{"compound": "orthorhombic MoCoNi₂Si₅", "space_group": "No. 44", "method": "PET-OMat-S (machine-learned potential)", "remark": "without LO-TO splitting", "highest zone-center phonon [cm-1]": 370}
{"compound": "BaSrCo4O8", "space_group": "P-31m", "method": "PET-OMat-S (machine-learned potential)", "remark": "not the ground state; without LO-TO splitting", "highest zone-center phonon [cm-1]": 637}